Calculated properties

At the PBEsol on r²SCAN geometries level, an extra In atom in amorphous SiO2 of ordinary density, built by bond switching (charge +3, Fermi level at mid-gap, mean over cells' lowest sites) (remark: not checked against measurements; the glass is a bond-switching model) shows a solution energy (against bulk In) of 7.12 eV and a solution energy (against a free In atom) of 4.40 eV.

At the PBEsol on HSE06 geometries level, Si on Ga's site next to interstitial O in InGaZnO4 in P2/m (Ga and Zn ordered in rows, charge 0, spin 1/2, about C1 symmetry, nucleus: In with 6 O at 2.14 to 2.26 Å, 3.59 Å from the atom with the most spin) (remark: this charge is never the stable one) shows a net spin on the atom (in its Voronoi cell) of 0.000 electrons.

At the PBEsol on rescaled r²SCAN geometries level, a free-standing (110) slab, 0.68 nm thick, of Si2W in I4/mmm (3 layers of atoms, upper face decorated with ordered nitrogen adatoms (5.6 nm⁻²), J ∥ [1-1-1], T = 300 K) (remark: not checked against measurements) shows a ballistic conductance per width (Fermi level shifted by -0.2 eV) of 6.82 G₀/nm, a ballistic conductance per width (Fermi level shifted by -0.1 eV) of 6.38 G₀/nm, a ballistic conductance per width (Fermi level shifted by +0.1 eV) of 5.96 G₀/nm and a ballistic conductance per width (Fermi level shifted by +0.2 eV) of 4.93 G₀/nm.

According to r²SCAN+rVV10, a freestanding Hf0.5Zr0.5O2 membrane with (010) faces and 6 cation layers, derived from the monoclinic P21/c polymorph (alternating Hf/Zr layers, 2 substitution(s) of 2 F for one O per 27 Å² cell on each side) (remark: not checked against measurements) has a spacing between cation layers 1 and 2 (counted from the surface, mean of both faces) of 2.623 Å, a spacing between cation layers 2 and 3 (counted from the surface, mean of both faces) of 2.607 Å and a spacing between cation layers 3 and 4 (counted from the surface, mean of both faces) of 2.606 Å.